Within PET-MAD-S 1.6 (machine-learned potential), TaTiW2 in Pmmm, #47 ((3+3) SL) is found to have a mean atomic volume of 16.5 Å³ per atom.
TiCu2 in P6/mmm, #191 was studied in LAK, where its D(E) averaged from about 0.4 eV below to about 0.4 eV above E_F equals 0.642 states/eV per atom.
Within PET-OMat-S (machine-learned potential), HfZrC2 in P63/mmc, #194 is found to have a mean atomic volume of 12.8 Å³ per atom.
HfI2Cl in Ama2, #40 was studied in rev-vdW-DF2, where its formation energy from the elements equals -1.40 eV per atom.
Within MEAM (force field), MnCo3 in P4/mmm, #123 is found to have a VRH shear modulus G of 45.66 GPa, a Hill Young's modulus E_H of 126.7 GPa, a C11 of 198.0 GPa, a C12 of 186.6 GPa, a C13 of 177.3 GPa and a C33 of 208.2 GPa.
Within r2SCAN, CsAuSe in Cmcm, #63 is found to have an average electron effective mass of 0.37 m0.
Within PET-MAD-S 1.6+D3(BJ) (machine-learned potential), a sheet of LaFI2 (bilayer, 0° twist, I atop La) is found to have an interlayer binding energy E_b of the two sheets of 0.213 J/m^2.
Ba2MgCu3Sb2P2 in Pmm2 (1 + 1 superlattice) was studied in PET-OMAD-S (machine-learned potential), where its highest Gamma-point phonon wavenumber of the calculated cell equals 304.5 cm-1.
Within r²SCAN+SOC, HfNb2 in Cmcm, #63 is found to have a calculated E_gap of 0.00 eV.
Within LDA, Y3PAs2 in I4/mmm, #139 is found to have a D(E) averaged from about 0.4 eV below to about 0.4 eV above E_F of 0.127 states/eV per atom.
Within HISS, MgZnS2 in P3m1, #156 ((2+2) SL) is found to have a calculated E_gap of 4.27 eV.
RhAuCd4 in P4/mmm, #123 was studied in r2SCAN, where its mean atomic volume equals 22.0 Å³ per atom.
TiNbC in P3m1, #156 ((1+1) SL) was studied in MACE-MPA-0 (machine-learned potential), where its Debye temperature Θ_D from the average sound velocity equals 460.5 K.
Sr2FeRuO6 in Fm-3m, #225 was studied in r2SCAN, where its mean atomic volume equals 12.1 Å³ per atom.
In experiments on TiB2 (P6/mmm), the band gap is 0 eV (a metal, no gap). AlB2-type titanium diboride was studied in HSE12s, where its calculated E_gap equals 0.00 eV.
Within TM, Ba2NiPtRu2Ge4 in P-4m2, #115 ((1+1) SL) (remark: doubtful: it includes the strain energy of another functional's geometry) is found to have a formation energy from the elements of -0.55 eV per atom.